DFT results

Calculations on SiGe (F-43m) with a substitutional bismuth concentration of 1.5×10²¹ cm⁻³ (6.25% of the germanium sublattice) (ordered alloy, neutral dopants in a periodic supercell, undoped r2SCAN lattice parameters, without SOC) with LAK on r2SCAN geometries (remark: the same calculation in HSE06 missed its lab check) yield a calculated doping-induced band gap change between the host-like band edges of -0.120 eV.